[r²SCAN] TaMo4Si3 (space group I4/mcm, tetragonal): magnetic moment = 0.00 μB/atom
[RPA, on RPBE's structures] (0 1 0)-oriented CaNi3Al2 surface (space group Cmmm, orthorhombic), sites: 2: adsorption energy of CO in the RPA = -1.54 eV
[r²SCAN] Ca2Au3Sb (space group Pmm2, orthorhombic): formation energy = -0.79 eV/atom
[r²SCAN] PdGa6 (space group Cmcm, orthorhombic): density = 7.09 g/cm³, energy above competing phases = 64 meV/atom, cohesive energy = 3.15 eV/atom, states at Fermi level = 0.29 per eV per atom